DFT results

At the ωB97X-D3(BJ) level, the exit-channel complex of the gas-phase VOCl3 + H → VOCl2 + HCl abstraction (doublet spin state) shows an entropy at 298 K and 1 bar relative to the separated reactants of -65.7 J/(mol K), a total Hirshfeld charge on the first reactant's atoms of -0.17 e and a net spin population on the first reactant's atoms of 0.99.
At the ωB97X-D3(BJ) level, an intermediate of the gas-phase ligand exchange Al(CH3)2Cl + AlCl3 → Al(CH3)Cl2 + Al(CH3)Cl2 (singlet, with both the old and the new bonds) shows an entropy at 298 K and 1 bar relative to the separated reactants of -180.6 J/(mol K), a Al-Al distance (additional bond between the two reactants) of 2.75 Å, a Al-Al Mayer bond order (additional bond between the two reactants) of 0.16 and a total Hirshfeld charge on the first reactant's atoms of 0.06 e.
At the ωB97X-D3(BJ) level, the product complex of the gas-phase protolysis Ru(C2H5)Cp(CO)2 + HI → Ru(C2H5)I(CO)2 + CpH (2S+1 = 1) shows an entropy at 298 K and 1 bar relative to the separated reactants of -148.5 J/(mol K) and a total Hirshfeld charge on the first reactant's atoms of 0.23 e.
At the ωB97X-D3(BJ) level, an intermediate of the gas-phase protolysis Si(CH3)3(N(CH3)2) + HI → SiI(CH3)3 + HN(CH3)2 (singlet, of the bonds that change in the reaction only the original Si-N and the new H-N are present) shows an entropy at 298 K and 1 bar relative to the separated reactants of -148.5 J/(mol K) and a total Hirshfeld charge on the first reactant's atoms of 0.49 e.
According to ωB97X-D3(BJ), the reactant complex of the gas-phase reaction MoOCl4 + Si(OH)(OSiH3)3 → MoO(OH)Cl3 + SiCl(OSiH3)3 (singlet; second reactant: a molecular model of a lone silanol; surface modeled: silica) has an entropy at 298 K and 1 bar relative to the separated reactants of -200.7 J/(mol K) and a total Hirshfeld charge on the first reactant's atoms of 0.00 e.
According to ωB97X-D3(BJ), the product complex (PC) for the abstraction NbBr5(g) + SiCl3(g) → NbBr4(g) + SiBrCl3(g) (doublet spin state) has an entropy at 298 K and 1 bar relative to the separated reactants of -159.4 J/(mol K), a Nb-Cl distance (additional bond between the two reactants) of 3.00 Å, a Nb-Cl Mayer bond order (additional bond between the two reactants) of 0.22, a total Hirshfeld charge on the first reactant's atoms of -0.21 e and a net spin population on the first reactant's atoms of 0.98.
According to ωB97X-D3(BJ), an intermediate of the gas-phase reaction Ru(C2H5)Cp(CO)2 + B(OH)(OSiH3)2 → Ru(OB(OSiH3)2)Cp(CO)2 + C2H6 (singlet, whose only reacting bonds are the old Ru-C and the new H-C; second reactant: a molecular model of boron's hydroxyl; surface modeled: silica) has an entropy at 298 K and 1 bar relative to the separated reactants of -172.3 J/(mol K), a Ru-H distance (additional bond between the two reactants) of 1.86 Å, a Ru-H Mayer bond order (additional bond between the two reactants) of 0.20 and a total Hirshfeld charge on the first reactant's atoms of 0.68 e.
At the ωB97X-D3(BJ) level, the reactant-side complex (gas-phase insertion, Ta(CH3)3Cl2 + SiH2 → Ta(SiH2Cl)(CH3)3Cl) (2S+1 = 1) shows an entropy at 298 K and 1 bar relative to the separated reactants of -163.3 J/(mol K), a Ta-H distance (additional bond between the two reactants) of 1.99 Å, a Ta-H Mayer bond order (additional bond between the two reactants) of 0.34 and a total Hirshfeld charge on the first reactant's atoms of 0.10 e.
According to ωB97X-D3(BJ), the product complex of the gas-phase abstraction MoH2Cp2 + O → MoHCp2 + OH (triplet) has an entropy at 298 K and 1 bar relative to the separated reactants of -88.9 J/(mol K), a Mo-O distance (additional bond between the two reactants) of 1.97 Å, a Mo-O Mayer bond order (additional bond between the two reactants) of 1.01, a total Hirshfeld charge on the first reactant's atoms of 0.41 e and a net spin population on the first reactant's atoms of 1.86.
According to ωB97X-D3(BJ), the product complex of the gas-phase protolysis Ni(CH2CHCH2)Cp + HI → Ni(CH2CHCH2)I + CpH (singlet) has an entropy at 298 K and 1 bar relative to the separated reactants of -136.1 J/(mol K) and a total Hirshfeld charge on the first reactant's atoms of 0.25 e.
At the ωB97X-D3(BJ) level, an intermediate of the gas-phase ligand exchange NbCl5 + AlH(CH3)2 → NbHCl4 + Al(CH3)2Cl (singlet, with both the old and the new bonds) shows an entropy at 298 K and 1 bar relative to the separated reactants of -163.4 J/(mol K), a Nb-Al distance (additional bond between the two reactants) of 3.13 Å, a Nb-Al Mayer bond order (additional bond between the two reactants) of 0.19 and a total Hirshfeld charge on the first reactant's atoms of 0.04 e.
At the ωB97X-D3(BJ) level, the pre-reaction complex of the gas-phase ligand exchange Nb(CH3)3Cl2 + BH3 → NbH(CH3)3Cl + BH2Cl (2S+1 = 1) shows an entropy at 298 K and 1 bar relative to the separated reactants of -168.6 J/(mol K), a Nb-B distance (additional bond between the two reactants) of 2.30 Å, a Nb-B Mayer bond order (additional bond between the two reactants) of 0.58, a Nb-H distance (additional bond between the two reactants) of 1.93 Å, a Nb-H Mayer bond order (additional bond between the two reactants) of 0.35 and a C-B distance (additional bond between the two reactants) of 1.61 Å.